Computed values

r²SCAN+rVV10 run on a single Cu adatom on W(110) with Zn in a quarter of its top layer (remark: the added element's arrangement is assumed) finished: closest Zn separation at the diffusion saddle point (lowest-barrier hop) = 2.34 Å, Δz from the clean surface's topmost atom, at the saddle point of the hop with the lowest activation energy = 1.66 Å, QTAIM (Bader) charge at the saddle point of the lowest-barrier hop = -0.15 e, magnitude of the adatom's Hirshfeld magnetic moment (spin only) at the easiest hop's transition state = 0.00 Bohr magnetons
r²SCAN+rVV10 run on a single W adatom on one layer of pseudomorphic Zn on Cu(111) (remark: the adatom is metastable, as it's lower once it enters or rearranges the surface; functionals disagree on its spin; the added element's arrangement is assumed) finished: adatom–Zn bond length (shortest) at the most stable site = 2.36 Å, had at the global-minimum site (zero at the clean surface's outermost atom) = 1.72 Å, Bader charge in the most favourable adsorption site = 0.06 e, absolute Hirshfeld spin moment of the adatom at its most stable site = 1.83 Bohr magnetons